Calculated properties

- AuLa4Ni (space group No. 11): r²SCAN theoretical band gap with spin-orbit coupling 0.00 eV
- Au2Pd3Pt (space group No. 123): r²SCAN theoretical band gap with spin-orbit coupling 0.00 eV